Calculated properties

Sr<sub>2</sub>Cu<sub>3</sub>O<sub>5</sub> (Cmmm, orthorhombic)
functional: rev-vdW-DF2
average volume per atom: 13.3 A^3/atom